- Ti$_{3}$Rh$_{2}$Cu [Cmmm]: r2SCAN meta-GGA elastic stiffness constant C$_{11}$ 254 GPa, elastic stiffness constant C$_{12}$ 126 GPa, elastic stiffness constant C$_{13}$ 172 GPa, elastic stiffness constant C$_{22}$ 270 GPa, elastic stiffness constant C$_{23}$ 160 GPa, elastic stiffness constant C$_{33}$ 225 GPa